A C atom (in C10H31N5Ta; bonded to 3 H and N; one of 10 alike) of reacted Ta(NMe2)5 (turned into C10H31N5Ta (with H from the slab, on O)) on amorphous Al2O3 with 7.2 OH groups/nm² (coverage = 0.45/nm2) was studied in HSE06 ΔSCF on r2SCAN+rVV10 geometries (remark: its lab check passed, but had no case like this; one small patch, and a learned potential made the glass; the surface is metastable, as it has a lower form; other products may be lower), where its core-level C 1s binding energy (from the vacuum level of the adsorbate-free surface, calibrated to one measured line) equals 290.67 eV.
An In atom (bonded to 5 O at 2.06 to 2.20 Å) in InGaZnO4 in a low-density amorphous state at 5.24 g/cm³ (defect-free quenched configuration #6) was studied in r2SCAN (remark: such values missed their lab check, which had only other elements; a learned potential made the glass), where its quadrupole coupling C_Q of ¹¹⁵In equals -92 MHz and its field-gradient asymmetry η equals 0.85.
An O atom (bonded to 3 In; 3.88 Å from the defect) at an O vacancy holding two H (charge +2; as one H on metal and a hydroxyl; the missing O was bonded to 2 In, 1 Ga and 1 Zn; nearest metals In at 1.6 Å, Ga at 2.4 Å, In at 2.5 Å, Zn at 2.8 Å and In at 3.7 Å) in In-Ga-Zn oxide (amorphous, 4:1:1 metal atomic ratio) was studied in r2SCAN (remark: not checked against measurements; a learned potential made the glass; without the cell's charged background, about 0.2 eV higher per unit of positive charge; with the core hole its sign may differ), where its initial-state O 1s binding-energy shift (relative to its element's mean in the defect-free film) equals 0.13 eV and its initial-state O 1s binding-energy shift (relative to the same atom without the defect) equals 0.62 eV.
Within HSE06 on r2SCAN geometries, a Zn atom (bonded to 4 O at 1.93 to 2.00 Å) in amorphous GaZnO_x (Ga/Zn = 2/1) (defect-free quenched configuration #1) (remark: such values missed their lab check; a learned potential made the glass) is found to have a quadrupole coupling C_Q of ⁶⁷Zn of -10.2 MHz.
oxidation by aqueous H2O2 of the Si–H bond in SiGe modeled as a Si(GeH3)2(SiH3)–H cluster (3 extra explicit H2O, [etchant] = 1 M, multistep oxidation pathway) was studied in ωB97M-V/SMD//B3LYP-D4 (remark: this method missed its lab check), where its electronic energy of the reactant complex relative to the separated reactants equals -24.7 kJ/mol, its electronic energy of the first transition state relative to the separated reactants (Si-O forms and 2 H transfers) equals 56.5 kJ/mol, its electronic energy of the intermediate relative to the separated reactants (adduct) equals 54.8 kJ/mol, its electronic energy of the second transition state relative to the separated reactants (H-O forms, Si-H breaks and O-O breaks) equals 101.1 kJ/mol and its electronic energy of the product complex relative to the separated reactants equals -441.1 kJ/mol.
Within r2SCAN+rVV10, AlMe2Cl adsorbed on amorphous Ta2O5 with 4.7 OH per nm² (non-dissociative adsorption, θ = 0.79 nm⁻²) (remark: not checked against measurements; one small patch, and a learned potential made the glass; counts from the monomer, though the vapour can be largely dimers; the surface is metastable, as it has a lower form) is found to have an adsorption energy (negative if bound) of -2.14 eV.
Within transition-state theory on rev-vdW-DF2//r2SCAN+rVV10, the reaction Hf(OtBu)4 → Hf(OtBu)3* + OtBu* (Hf(OtBu)4 = tetrakis(tert-butoxo)hafnium) at a full inhibitor layer of acetic acid (bound by AcOH → C2H3O2* + ½ H2; 7.4 per nm²) on bare (110) face of tungsten (cell footprint 1.48 nm², gas pressure set to 10 Pa) (remark: not checked against measurements; a surface atom is drawn up, over an unknown barrier; from a constrained structure, not a true saddle; the final products' energy is unknown; the inhibitors move aside, over an unknown barrier; with estimated vibrations) is found to have a log10 of the net rate per site in s⁻¹, ignoring competing reactions (150 °C) of -100.6, a log10 of the net rate per site in s⁻¹, ignoring competing reactions (250 °C) of -82.8 and a log10 of the net rate per site in s⁻¹, ignoring competing reactions (350 °C) of -70.6.
Within r2SCAN-D4//ωB97X-D3(BJ), dissociative electron attachment to gas-phase Mg(NCO)2 forming NCO⁻ and Mg(NCO) (remark: not checked against measurements) is found to have a thermochemical threshold energy at 0 K of 1.22 eV.
Within PBEsol, the band of the antisymmetric C-H stretch of CH3 bonded to N (the higher in wavenumber of 2 such; one mode per cell) at the reacting site after the step O-Hf(C5H5)(NMe2)2* → O-HfH(C5H5)(NMe2)* + MeN=CH2 (earlier: HfCp(NMe2)3 binds at O-H and loses NMe2 as HNMe2) on low-cristobalite SiO2(101) (single-silanol coverage: 4.9 nm⁻²) (1.6 nm² per periodic cell) (remark: the product may have lower forms) is found to have a mean length of the stretching bonds of 1.101 Å.
aqueous-phase Si–N bond cleavage by H2O, aided by H3PO4, in the SiO_xN_y model cluster Si(OSiH3)3-NHSiH3 (associative pathway, 3 additional explicit waters, etchant concentration 1 mol/L) was studied in B3LYP-D4/C-PCM (remark: this method missed its lab check; ωB97M-V's Si-N barriers are far below those from measured etch rates), where its Gibbs energy rise at 25 °C (between the two points that set ωB97M-V's barrier) equals 60.0 kJ/mol.
Within RPBE, F at the 70° (10 -6 -4 1)/(8 -6 -2 -9) asymmetric GB in hcp Ru (lowest-energy solute arrangement identified, 1.99 per nm²) (remark: not checked against measurements; the solute changed the boundary's structure) is found to have a segregation energy from its most stable site in bulk Ru (negative if bound) (mean per solute atom) of -3.04 eV.
Within r2SCAN + dilute-defect thermodynamics with r2SCAN vibrations, Os(Al) in Os2Al3 (I4/mmm) (Wyckoff multiplicity 4, site symmetry 4mm) (remark: not checked against measurements; uses lower magnetic states in which it wasn't relaxed) is found to have a log10 of the equilibrium concentration per lattice site at 400 °C (stoichiometric crystal) of -15.8, a log10 of the equilibrium concentration per lattice site at 400 °C (0.2 at.% excess Al) of -24.0 and a log10 of the equilibrium concentration per lattice site at 400 °C (0.2 at.% excess Os) of -7.7.
The band of the As-H stretch of AsH2 bonded to Ge (2 modes per cell) at the reacting site after the step AsH3(g) → AsH2* + H* (at two bonded surface atoms (bare Ge and bare Ge)) on otherwise hydrogen-covered germanium (110) face (1.4 nm² per periodic cell) was studied in PBEsol (remark: the product may have lower forms), where its harmonic wavenumber (intensity-weighted mean) equals 2105 cm-1.
The band of the antisymmetric N-H stretch of weakly hydrogen-bonded NH2 bonded to Si (4 modes per cell) at the reacting site before the step N-MoF5* + NH3 → N-MoF4(NH2)* + HF (earlier: MoF6 binds at N-H and loses F as HF; one surface proton had also moved) on (0001) face of beta-Si3N4 carrying 6.0 NH2 sites and 6.0 NH sites per nm² (1.5 nm² per periodic cell) was studied in r2SCAN+rVV10, where its mean length of the stretching bonds equals 1.010 Å, its Cartesian force constant between the bond's two atoms (along the bond) equals 42.4 eV/Å² and its hydrogen-bond length from H to F or N equals 2.34 Å.
Within HSE06 on r2SCAN geometries, a Zn atom (neighbours O at 1.88, 1.95 and 2.03 Å; nearest metal Zn at 2.69 Å; 1.72 Å from the defect) with the most spin in its sphere at an O vacancy (charge +1; the missing O was bonded to 4 Zn; nearest metals Zn at 1.7 Å, Zn at 2.0 Å, Zn at 2.4 Å, Zn at 2.5 Å and Zn at 3.4 Å) in amorphous InZnO_x (In/Zn = 1/3) (remark: a learned potential made the glass; this form is never the stable one in HSE06) is found to have a net s spin on the atom (in its PAW sphere) of 0.055 electrons, a net p spin on the atom (in its PAW sphere) of 0.061 electrons and a net d spin on the atom (in its PAW sphere) of 0.003 electrons.
Within r2SCAN-D4//ωB97X-D3(BJ), the gas-phase dissociative ionization e⁻ + BCl(NH2) → B(NH2) + Cl⁺ + 2 e⁻ (remark: not checked against measurements) is found to have a thermochemical threshold energy at 0 K of 17.18 eV.
Within PBE0-D3(BJ), the gas-phase reaction SnMe3(NEt2) → SnHMe3 + EtN=CHMe (remark: not checked against measurements) is found to have a reaction enthalpy at 298 K of 76.5 kJ/mol and a reaction entropy at 298 K and 1 bar of 177 J/(mol K).
A Zn atom (bonded to 4 O at 1.92 to 2.02 Å) in amorphous GaZnO_x (Ga/Zn = 1/5) (defect-free quenched configuration #2) was studied in r2SCAN with semicore states (remark: such values missed their lab check; a learned potential made the glass), where its quadrupole coupling C_Q of ⁶⁷Zn equals 15.1 MHz.
Within r2SCAN ΔSCF on HSE06 geometries, a Hf atom (bonded to 7 O at 2.04 to 2.29 Å; 2.5 Å from the defect's centre; 1.4 Å into the orthorhombic Hf0.5Zr0.5O2 from the interface) at an O vacancy (charge +2; 0.7 Å into the amorphous SiO2 from the interface) in a stack of Hf0.5Zr0.5O2 (orthorhombic, (100) orientation) on SiO2 (amorphous) (remark: atoms' shifts narrowly missed their lab check; one small model of the interface; the alloy is an ordered stand-in; atoms move off their sites; the frozen core made Hf's shifts 21% too large in test molecules) is found to have a core-level Hf 4f binding-energy shift (relative to the mean line inside the orthorhombic Hf0.5Zr0.5O2 without the defect) of 0.69 eV.
Within PBE0-D3(BJ), the gas-phase reaction GaMe2(acac) → GaMe(acac) + Me (acac: acetylacetonato) (remark: not checked against measurements) is found to have a bond dissociation enthalpy at 298 K of 321.1 kJ/mol and a reaction entropy at 298 K and 1 bar of 163 J/(mol K).
Within ωB97M-V/SMD//B3LYP-D4, the aqueous cleavage of the Si-O bond of Si(OCH3)2(CH2OC(O)(C(CH3)(=CH2)))-OCH3 by OH⁻ (associative pathway, 3 additional explicit waters, etchant concentration 1 mol/L) (remark: this method missed its lab check) is found to have a Gibbs energy barrier at 25 °C (largest rise from the reactants or any minimum reached first) of 54.2 kJ/mol, a log10 of the Eyring rate per bond in s⁻¹ (25 °C, 1 mol/L of etchant) of 3.3 and a log10 of the second-order Eyring rate constant per bond in L mol⁻¹ s⁻¹ (25 °C, dilute limit) of 3.3.
Within r2SCAN-D4//ωB97X-D3(BJ), gaseous RuI (name: ruthenium monoiodide) (remark: not checked against measurements) is found to have a vertical ionization energy of 7.66 eV, an adiabatic ionization energy of 7.66 eV and an adiabatic electron affinity of 1.65 eV.
Within LDA, O-deficient Al-doped monoclinic Hf0.5Zr0.5O2 (P21/c), 6.25% of cations replaced by Al, 1.56% of O sites vacant to balance the dopant and 3.12% more vacant and uncompensated (fully relaxed, single Hf15Zr15Al2O61 SQS) (remark: not checked against measurements) is found to have a mean static permittivity (at fixed strain) of 19.0, a mean optical permittivity of 5.66, a lowest principal static permittivity (at fixed strain) of 15.5, a middle principal static permittivity (at fixed strain) of 20.2 and a highest principal static permittivity (at fixed strain) of 21.2.
the dissociation of adsorbed (CH3)2NNH2 into adsorbed CH3N(CH2)NH2 and H on Cu(111) was studied in harmonic transition-state theory on r2SCAN+rVV10//rev-vdW-DF2 (remark: the same calculation in rev-vdW-DF2 missed its lab check on barriers), where its log10 of the forward rate constant in s⁻¹ (200 °C) equals 2.1, its log10 of the forward rate constant in s⁻¹ (300 °C) equals 4.1, its log10 of the forward rate constant in s⁻¹ (400 °C) equals 5.4, its log10 of the backward rate constant in s⁻¹ (300 °C, per site at unit coverages) equals 7.2 and its log10 of the reaction probability per collision from the gas (300 °C) equals -3.6.
The (H(i)–N(i)) defect complex in 4H-SiC (4H structure, net charge +1, Cs-symmetric geometry) was studied in RPBE at r2SCAN's lattice, where its bond length H-C (at the defect) equals 1.103 Å and its bond length N-C (at the defect) equals 1.361 Å.
An O vacancy with added 2 H (charge +4; 0.9 Å into the amorphous SiO2 from the interface; nearest its centre are H at 1.0 Å, O at 1.5 Å and O at 1.8 Å) in a stack of monoclinic HfO2(001) on amorphous SiO2 was studied in PBEsol on HSE06 geometries (remark: atoms' shifts narrowly missed their lab check; one small model of the interface; includes a wider rearrangement of the stack; atoms move off their sites; the passivant doesn't stay bonded at the defect; the defect has rebonded away from its first site), where its initial-state O 1s binding-energy shift caused by the defect (one atom 1.5 Å from the defect's centre) equals -0.70 eV, its initial-state O 1s binding-energy shift caused by the defect (one atom 1.8 Å from the defect's centre) equals 1.54 eV, its initial-state Hf 4f binding-energy shift caused by the defect (one atom 2.6 Å from the defect's centre) equals 0.90 eV, its initial-state O 1s binding-energy shift caused by the defect (one atom 2.7 Å from the defect's centre) equals 1.16 eV, its initial-state O 1s binding-energy shift caused by the defect (one atom 2.9 Å from the defect's centre, the lower in value of 2 sorts there) equals 0.49 eV and its initial-state O 1s binding-energy shift caused by the defect (one atom 2.9 Å from the defect's centre, the higher in value of 2 sorts there) equals 1.17 eV.
the (20-21)[1-210] symmetric tilt grain boundary in hcp Zr was studied in r2SCAN + Landauer transport (remark: this method missed its lab check), where its specific resistance equals 1.82 fΩ m², its mean electron reflection probability equals 47.0 % and its Landauer conductance per area equals 0.2588 ×10¹⁵ S/m².
Within PBEsol (partly with r2SCAN force constants) + T-matrix and Boltzmann transport, Na(Al) in zinc-blende AlP (q = -2, n_def = 1 × 10²⁰ cm⁻³, no scattering by free carriers) (remark: the same calculation in r2SCAN missed its lab check on dopants that give free carriers; the defect's scattering is probably a little low) is found to have a lattice thermal conductivity at 300 K (free paths limited by boundaries to 20 nm) of 8.73 W/(m K), a lattice thermal conductivity at 300 K (free paths limited by boundaries to 100 nm) of 16.0 W/(m K) and a lattice thermal conductivity at 300 K (free paths limited by boundaries to 1000 nm) of 25.2 W/(m K).
Within RPBE-D3//r2SCAN+rVV10, Si2H6/Si(111):H, with each top-layer Si bonded to a single H (non-dissociative adsorption, θ = 0.87 nm⁻²) (remark: not checked against measurements) is found to have an adsorption energy (negative if bound) of -0.22 eV.
Within RPBE ΔSCF on r2SCAN+rVV10 geometries, a surface Pt atom (bonded to 9 Pt; 1.3 Å below the surface's top heavy atom; one of 4 alike) of Pt(111) slab with a p(2×2) array of O adatoms in threefold fcc positions (¼ monolayer) is found to have a core-level Pt 4f7/2 binding energy (from the Fermi level, calibrated to one measured line) of 70.62 eV and a core-level Pt 4f7/2 binding-energy shift (relative to the substrate's own line) of -0.45 eV.
the reaction Ti(HCl)NCl3* → TiNCl3* + HCl* on N/Ti-terminated TiN(100) was studied in harmonic transition-state theory on RPBE//rev-vdW-DF2 (remark: freeing the products takes more than this barrier; only an estimate, as no saddle converged; a reactant or product has no intact minimum), where its log10 of the forward rate constant in s⁻¹ (200 °C) equals 12.5, its log10 of the forward rate constant in s⁻¹ (300 °C) equals 12.5 and its log10 of the forward rate constant in s⁻¹ (400 °C) equals 12.5.
Al_Nb in a-NbN (mean value over the sites sampled) was studied in PBEsol on r2SCAN geometries (remark: not checked against measurements; a learned potential made the glass), where its substitution energy (against bulk Al and bulk Nb) equals 1.06 eV.